amorphous Ga2O3 (a-Ga2O3), Ga atom (bonded to 4 O; to 5 O without the defect; 2.18 Å from the defect) at an O vacancy holding one H (charge +1; as H on metal; the missing O was bonded to 3 Ga; nearest metals Ga at 1.9 Å, Ga at 1.9 Å, Ga at 2.2 Å, Ga at 3.2 Å and Ga at 3.4 Å) | LAK on r²SCAN geometries (remark: such values missed their lab check; a learned potential made the glass) | ⁷¹Ga NMR quadrupolar coupling parameter C_Q 28.4 MHz